First-principles data

Task: estimate the r2SCAN+rVV10 result for monoclinic Zr<sub>4</sub>PTe<sub>5</sub> (C2/m).
Answer: nearest neighbours (Zr–P) 2.56 Å and nearest neighbours (Zr–Te) 2.87 Å

Task: estimate the r2SCAN+rVV10 result for Ba2Sr2As2O (I4/mmm).
Answer: bulk modulus 49 GPa

Q: What does r2SCAN meta-GGA give for hexagonal SrAg<sub>4</sub>In<sub>6</sub> (P-6m2)?
A: The bulk modulus is 59 GPa.

Task: estimate the r2SCAN meta-GGA result for Ti2CrPt9 (P4/mmm).
Answer: site moments (Ti) 0.08 μB and site moments (Cr) 3.38 μB

Task: estimate the r2SCAN meta-GGA result for monoclinic LaAg<sub>3</sub>Au (P2<sub>1</sub>/m).
Answer: unscreened plasma energy of free electrons 3.94 eV, least unscreened plasma energy over polarisations 3.40 eV, lowest plasmon 8.93 eV, plasmonic quality −ε1/ε2 at 633 nm 0.63, sunlight absorbed by an opaque piece 37 % and daylight through a 10 nm film 35 %

Q: What does r2SCAN meta-GGA give for Y2Ga2Ge (C2/m)?
A: The electrons per atom (filled shells, Y 4d) is 2.1, the band centre from the Fermi level (filled shells, Y 4d) is -2.03 eV, the electrons per atom (filled shells, Ga 4s) is 1.1, the band centre from the Fermi level (filled shells, Ga 4s) is -6.82 eV, the electrons per atom (filled shells, Ga 4p) is 2.3 and the band centre from the Fermi level (filled shells, Ga 4p) is -2.82 eV.

Q: What does HSE06 hybrid DFT give for orthorhombic C<sub>3</sub>H<sub>8</sub>MgN<sub>2</sub>O<sub>6</sub> (P2<sub>1</sub>2<sub>1</sub>2<sub>1</sub>)?
A: The calculated least direct gap is 6.85 eV and the calculated band gap with spin-orbit coupling is 6.82 eV.

Q: What does r2SCAN meta-GGA give for monoclinic BaRhSn (P2<sub>1</sub>/c)?
A: The states at the Fermi level per eV per atom of its element (Ba 5d) is 0.31, the states at the Fermi level per eV per atom of its element (Rh 4d) is 0.49, the states at the Fermi level per eV per atom of its element (Sn 5s) is 0.033 and the states at the Fermi level per eV per atom of its element (Sn 5p) is 0.59.

Q: What does r2SCAN meta-GGA give for Li4CrVTe2O12 (P1)?
A: The mean Bader charge (Li) is 0.90 e, the mean Bader charge (Cr) is 1.94 e, the mean Bader charge (V) is 2.38 e, the mean Bader charge (Te) is 3.43 e and the mean Bader charge (O) is -1.23 e.

Task: estimate the r2SCAN meta-GGA result for tetragonal V<sub>4</sub>Ga<sub>5</sub>Al (P4/m).
Answer: formation energy -0.24 eV per atom

Q: What does r2SCAN meta-GGA give for ScZnIn2 (Ama2)?
A: The electrons per atom (filled shells, In 5p) is 2.4 and the band centre from the Fermi level (filled shells, In 5p) is -3.42 eV.

Q: What does r2SCAN+U shifted to the HSE06 gap give for CsFeMo2O8 (P-3, #147)?
A: The onset of direct absorption at 1 per μm is 4.09 eV, the calculated onset above band gap is 0.13 eV, the onset of direct absorption at 10 per μm is 4.42 eV, the direct absorption at 589 nm is 0.00 per μm and the efficiency of an ideal solar cell 0.5 μm thick by direct absorption is 0.0 %.

Q: What does r2SCAN+rVV10 give for tetragonal Ag<sub>2</sub>GaGeTe<sub>4</sub> (I-4)?
A: The states at Fermi level with spin-orbit coupling is 0.59 per eV per atom.

Task: estimate the r2SCAN meta-GGA result for Ag5Au6Zn (Cmmm).
Answer: nearest neighbours (Au–Zn) 2.83 Å, nearest neighbours (Ag–Au) 2.84 Å and nearest neighbours (Ag–Ag) 2.89 Å

Q: What does r2SCAN meta-GGA give for hexagonal Sc<sub>6</sub>GaAs<sub>2</sub> (P-62m)?
A: The net magnetic moment is 0.67 μB per atom.

Task: estimate the r2SCAN meta-GGA result for HgSc2S4 (Fd-3m, #227).
Answer: nearest neighbours (Hg–S) 2.54 Å and nearest neighbours (Sc–S) 2.59 Å